Simulation summary

formula & space group & case & theory & remark & result \\
\hline
dissociative electron ionisation of an isolated SiH$_{3}$(NH$_{2}$) molecule giving neutral SiH$_{2}$(NH$_{2}$), H⁺ and 2 outgoing electrons & - & - & r2SCAN-D4//ωB97X-D3(BJ) & not checked against measurements & thermodynamic threshold (T = 0 K) 17.24 eV \\
YAl$_{3}$N$_{4}$ & Cm & boron substitutional on yttrium, ordered phase of the alloy & DFT-r2SCAN & - & QTAIM charge of the B atom with the defect in the +2 charge state 2.17 e; QTAIM charge of the B atom with the defect in the 0 charge state 2.23 e \\
Zn/Zr co-substituted wurtzite AlN with cation-site fractions of 12.5% Zn and 12.5% Zr & - & zero pressure, single Al$_{36}$Zn$_{6}$Zr$_{6}$N$_{48}$ SQS realization, lowest switching path found with all atoms free to move independently, 48 f.u. & HSE06 on r2SCAN+rVV10 geometries & not checked against measurements & energy barrier for polarization reversal 69.9 meV per formula unit \\
bare Mo(110) vs. a-SiO$_{2}$ (4.1 OH/nm²) & - & initial uptake of Mo(C6H6)2 after the inhibitor acetic acid (100 Pa; a layer with a one-molecule gap in each cell wherever it stays), P$_{prec}$ = 10 Pa & transition-state theory on rev-vdW-DF2//r2SCAN+rVV10 (no better than guessing on published processes) & this method missed its lab check on sticking probabilities; first steps on ideal surfaces, not a film's selectivity; one patch of a glass that a learned potential made; the slab has a lower form; this approach missed its lab check on selectivity; uptake on SiO2 is rough & log10(R_Mo(110)/R_SiO$_{2}$) for uptake at 150 °C 19.3 \\
RP Sr$_{3}$Ti$_{2}$O$_{7}$ & - & film with -1% equibiaxial strain in the (001) plane, I4/mmm symmetry, Ruddlesden-Popper prototype cell axes, a ≤ b & DFT-PBEsol & the same calculation in PBEsol on the r2SCAN+rVV10 structure missed its lab check & electronic dielectric constant along a 5.56; high-frequency relative permittivity ε$_{∞}$ in the b direction 5.56; electronic (ion-clamped) permittivity along c 5.24 \\
a-Si$_{3}$N$_{4}$ with 4.3 NH$_{2}$/nm² and 4.3 NH/nm² & - & reaction Si(nBu)(OH)3 → C4H11O3Si* + H* (by O-H scission, opening one of the surface's Si-N bonds; Si(nBu)(OH)3 = butyltrihydroxysilane), 1.16 nm² surface unit cell & HSE06-D3(BJ)//r2SCAN+rVV10 & not checked against measurements; its edge-sharing tetrahedra may be unusually reactive; one patch of a glass that a learned potential made; the slab has a lower form & reaction energy with the products still adsorbed and the surface annealed, referenced to the separated reactants -2.11 eV \\
Ir & Fm-3m & substitutional-interstitial Cu-C pair (Cu on the Ir site), 108-site supercell, pair separation 4.33 Å, 1 common host neighbor, C coordinated by 6 Ir & DFT-r2SCAN & - & change in total relaxation volume on association of the two defects -0.1 Å3; maximum displacement d$_{max}$ of the host atoms 0.13 Å; Bader charge on Cu 0.40 e; d$_{min}$(Cu-Ir) 2.65 Å; off-center displacement of Cu 0.03 Å; Bader charge on C -0.61 e \\
amorphous In-Ga-Zn oxide (In:Ga:Zn = 1:3:6) & - & O atom (bonded to 4 Zn; 3.02 Å from the defect) at an O vacancy (charge 0; the missing O was bonded to 1 In, 1 Ga and 2 Zn; nearest metals Ga at 1.7 Å, Zn at 1.7 Å, Zn at 1.9 Å, In at 2.8 Å and Ga at 3.5 Å) & DFT-r2SCAN & such values missed their lab check; a learned potential made the glass; the sign means little, as η is near 1 & C_Q (e²qQ/h) of ¹⁷O 1.17 MHz; quadrupolar asymmetry 0.91 \\
gaseous GeMe3(NMe2) & - & name: (dimethylamino)trimethylgermane & PBE0-D3(BJ)//ωB97X-D3(BJ) & not checked against measurements & ionization energy without geometry relaxation 7.66 eV; adiabatic IE 7.05 eV \\
Σ5 (310)[001] symmetric tilt grain boundary in fluorite CoSi2 & - & - & LAK + Landauer transport & the same calculation in r2SCAN missed its lab check on pure metals' clean boundaries; a lower structure may exist & Sharvin-corrected specific resistance 2.48 fΩ m²; electron reflection coefficient R (mean) 66.1 %; areal Landauer conductance 0.2665 ×10¹⁵ S/m² \\
methylated a-SiO$_{2}$ slab modeling SiOCH, bearing 2.8 Si-CH$_{3}$ groups and 1.4 OH groups per nm² & - & reaction Ru(tmm)(CO)3 → Ru(tmm)(CO)2* + CO (Ru(tmm)(CO)3 = tricarbonyl(trimethylenemethane)ruthenium), 1.45 nm² surface unit cell & ωB97M-V//r2SCAN+rVV10 & not checked against measurements; one patch of a glass that a learned potential made; the slab may have a lower form & energy change of reaction from isolated reactants to adsorbed products 0.49 eV; energy of the separated products relative to the separated reactants 0.84 eV; byproduct desorption energy, E$_{des}$ 0.35 eV \\
clean W(110) & - & reaction HfCl4 → HfCl3* + Cl* at a full inhibitor layer of 3-hexyne (bound by hexyne → C6H9* + ½ H2; 3.4 per nm²), less one molecule per cell,, lateral cell area 1.48 nm², under 10 Pa of gas & transition-state theory on rev-vdW-DF2//r2SCAN+rVV10 & not checked against measurements; from a constrained structure, not a true saddle; the top may be a constrained point on the way into the layer; with estimated vibrations & log10(r$_{net}$ / s⁻¹) per site at 150 °C, competing reactions neglected 1.8; log10(r$_{net}$ / s⁻¹) per site at 250 °C, competing reactions neglected 1.2; log10(r$_{net}$ / s⁻¹) per site at 350 °C, competing reactions neglected -0.5 \\
sublimation Ga2(tBu-dad)2H2(s) → Ga2(tBu-dad)2H2(g) & - & molecular solid with P21/c symmetry, 2-formula-unit primitive cell, idealized ordered version of a disordered crystal & PBE0-D4//rev-vdW-DF2 & the same calculation in rev-vdW-DF2 missed its lab check on differences between like compounds & ΔE$_{sub}$ (static, no vibrations) 115.7 kJ/mol; ΔH$_{subl}$ at 298 K (est., static energy less 2RT) 110.8 kJ/mol; ΔE$_{disp}$ (D4 part of the static sublimation energy) 135.6 kJ/mol \\
clean Mo(110) & - & triisobutylaluminium adsorbed, 1.54 nm² surface unit cell & transition-state theory on optB88-vdW//r2SCAN+rVV10 & not checked against measurements & k$_{B}$ T² d ln k$_{des}$/dT for molecular desorption at 250 °C 2.63 eV; log10(k$_{des}$/s⁻¹) for molecular desorption at 150 °C -10.6; log10(k$_{des}$/s⁻¹) for molecular desorption at 250 °C -4.6; log10(k$_{des}$/s⁻¹) for molecular desorption at 350 °C -0.5; log10(k$_{des}$/s⁻¹) for molecular desorption at 450 °C 2.4 \\
MoH2Cp2 adsorbed on Si-terminated Mo3Si(110) & - & - & detailed balance with unit sticking on r2SCAN+rVV10//rev-vdW-DF2 & the same calculation in rev-vdW-DF2 missed its lab check on binding energies & log10 of the thermal desorption rate constant k$_{des}$ in s⁻¹ at 200 °C 2.3; log10 of the thermal desorption rate constant k$_{des}$ in s⁻¹ at 300 °C 5.0; log10 of the thermal desorption rate constant k$_{des}$ in s⁻¹ at 400 °C 6.8 \\
wurtzite AlN & P6$_{3}$mc & lithium–hydrogen defect pair (Li$_{Al}$–H$_{i}$), ground-state structure at each charge state q & DFT-HSE06 & the spin is unsure; not checked against measurements & lowest of the three principal elastic dipole components, charge +1, Fermi level pinned to the VBM (positive = lattice dilation) 4.8 eV; second-largest principal value of the elastic dipole tensor P$_{ij}$ at q = +1 with the Fermi level at the valence band edge (positive sign for expansion) 5.4 eV; highest elastic dipole principal value for the defect with charge +1, Fermi level at the top of the valence band (expansion positive) 15.1 eV \\